With r2SCAN, we obtain for orthorhombic La2AgO (Cmcm, #63) a calculated band gap of 0.00 eV.
With HSE06, we obtain for Cd2Br3Cl (Pm) a calculated band gap of 4.09 eV.
Calculations on Cs2Zn3RhF12 (R-3m) with HSE06 yield a calculated band gap of 1.22 eV.
With r2SCAN, we obtain for tetragonal Ba2Ag3AuZn4 (P-4m2, #115) a calculated band gap of 0.00 eV.